Calculated properties

compound & space group & method & result \\
\hline
C15 Ir$_{2}$Y & Fd$\bar{3}$m, cubic & r2SCAN meta-GGA & average QTAIM atomic volume of Y 13.9 Å^3; average QTAIM atomic volume of Ir 19.8 Å^3 \\
HgRb$_{2}$I$_{2}$Cl$_{2}$ & P2$_{1}$/m, monoclinic & r²SCAN+rVV10 & average QTAIM atomic volume of Rb 28.4 Å^3; average QTAIM atomic volume of Hg 25.3 Å^3; average QTAIM atomic volume of I 52.3 Å^3; average QTAIM atomic volume of Cl 33.3 Å^3 \\
(H$_{3}$O)Ga(H$_{5}$O$_{2}$)F$_{5}$·2H$_{2}$O & Pc, monoclinic & r²SCAN+rVV10 & average QTAIM atomic volume of Ga 6.4 Å^3; average QTAIM atomic volume of O 18.2 Å^3; average QTAIM atomic volume of H 1.5 Å^3; average QTAIM atomic volume of F 14.9 Å^3 \\
C$_{3}$H$_{4}$BrN$_{3}$O$_{3}$Pb & Pna2$_{1}$, orthorhombic & r²SCAN+rVV10 & average QTAIM atomic volume of Pb 22.7 Å^3; average QTAIM atomic volume of C 6.9 Å^3; average QTAIM atomic volume of O 17.1 Å^3; average QTAIM atomic volume of N 12.8 Å^3; average QTAIM atomic volume of H 3.0 Å^3; average QTAIM atomic volume of Br 37.8 Å^3 \\
C$_{34}$H$_{30}$O$_{8}$ & P$\bar{1}$, triclinic & r²SCAN+rVV10 & average QTAIM atomic volume of C 9.7 Å^3; average QTAIM atomic volume of H 6.7 Å^3; average QTAIM atomic volume of O 16.3 Å^3 \\
CaPtSi2 & Cmcm & r2SCAN meta-GGA & average QTAIM atomic volume of Ca 13.3 Å^3; average QTAIM atomic volume of Pt 26.4 Å^3; average QTAIM atomic volume of Si 17.4 Å^3 \\
SnTe$_{5}$ & C2/m, monoclinic & r²SCAN+rVV10 & average QTAIM atomic volume of Sn 21.1 Å^3; average QTAIM atomic volume of Te 35.5 Å^3 \\
Na4MgIn3 & P-4m2 & r2SCAN meta-GGA & average QTAIM atomic volume of Na 10.4 Å^3; average QTAIM atomic volume of Mg 16.6 Å^3; average QTAIM atomic volume of In 46.9 Å^3 \\
K3Dy2TmO6 & C2/m & r2SCAN meta-GGA & average QTAIM atomic volume of K 18.3 Å^3; average QTAIM atomic volume of Dy 13.8 Å^3; average QTAIM atomic volume of Tm 12.6 Å^3; average QTAIM atomic volume of O 15.7 Å^3 \\
ZnAuCa$_{2}$ & Amm2, orthorhombic & r2SCAN meta-GGA & average QTAIM atomic volume of Ca 15.9 Å^3; average QTAIM atomic volume of Au 39.1 Å^3; average QTAIM atomic volume of Zn 31.6 Å^3 \\
C$_{5}$H$_{8}$N$_{2}$S & Cmcm, orthorhombic & r²SCAN+rVV10 & average QTAIM atomic volume of C 9.4 Å^3; average QTAIM atomic volume of H 6.3 Å^3; average QTAIM atomic volume of N 10.5 Å^3; average QTAIM atomic volume of S 32.1 Å^3 \\
AmB$_{2}$H$_{8}$ & Fdd2, orthorhombic & r2SCAN meta-GGA & average QTAIM atomic volume of Am 21.7 Å^3; average QTAIM atomic volume of B 3.8 Å^3; average QTAIM atomic volume of H 9.9 Å^3 \\
Ga$_{2}$Ni$_{3}$Ba & C2/m, monoclinic & r2SCAN meta-GGA & average QTAIM atomic volume of Ba 28.6 Å^3; average QTAIM atomic volume of Ni 15.0 Å^3; average QTAIM atomic volume of Ga 18.6 Å^3 \\
PdNb$_{2}$Hf & P4mm, tetragonal & r2SCAN meta-GGA & average QTAIM atomic volume of Hf 15.5 Å^3; average QTAIM atomic volume of Nb 17.8 Å^3; average QTAIM atomic volume of Pd 21.3 Å^3 \\
Ca$_{5}$P$_{4}$ & Cmce, orthorhombic & r2SCAN meta-GGA & average QTAIM atomic volume of Ca 14.3 Å^3; average QTAIM atomic volume of P 34.8 Å^3 \\
Ni8Ge2As & C2/m & r2SCAN meta-GGA & average QTAIM atomic volume of Ni 11.0 Å^3; average QTAIM atomic volume of Ge 12.6 Å^3; average QTAIM atomic volume of As 13.9 Å^3 \\
α-Sn$_{4}$Ir & - & r2SCAN meta-GGA & average QTAIM atomic volume of Ir 23.5 Å^3; average QTAIM atomic volume of Sn 23.3 Å^3 \\
InNiSc & P$\bar{6}$2m, hexagonal & r2SCAN meta-GGA & average QTAIM atomic volume of Sc 11.6 Å^3; average QTAIM atomic volume of Ni 19.2 Å^3; average QTAIM atomic volume of In 22.2 Å^3 \\
Sc2Co3Al & P63/mmc & r2SCAN meta-GGA & average QTAIM atomic volume of Sc 11.1 Å^3; average QTAIM atomic volume of Co 17.9 Å^3; average QTAIM atomic volume of Al 12.2 Å^3 \\
NpS$_{2}$Br$_{2}$ & C2/m, monoclinic & r²SCAN+rVV10 & average QTAIM atomic volume of Np 18.8 Å^3; average QTAIM atomic volume of S 27.8 Å^3; average QTAIM atomic volume of Br 35.3 Å^3 \\
Sn$_{2}$MnTlCl$_{8}$ & P$\bar{1}$, triclinic & r²SCAN+U+rVV10 & average QTAIM atomic volume of Tl 31.1 Å^3; average QTAIM atomic volume of Mn 9.7 Å^3; average QTAIM atomic volume of Sn 24.5 Å^3; average QTAIM atomic volume of Cl 28.8 Å^3 \\
TiMg$_{7}$H$_{16}$ & Fm$\bar{3}$m, cubic & r2SCAN meta-GGA & average QTAIM atomic volume of Mg 5.4 Å^3; average QTAIM atomic volume of Ti 11.1 Å^3; average QTAIM atomic volume of H 9.7 Å^3 \\
In$_{2}$Pt$_{2}$La & I4/mmm, tetragonal & r2SCAN meta-GGA & average QTAIM atomic volume of La 22.4 Å^3; average QTAIM atomic volume of Pt 26.2 Å^3; average QTAIM atomic volume of In 19.2 Å^3 \\
GeF3 & P42/mcm & r2SCAN meta-GGA & average QTAIM atomic volume of Ge 9.9 Å^3; average QTAIM atomic volume of F 12.7 Å^3 \\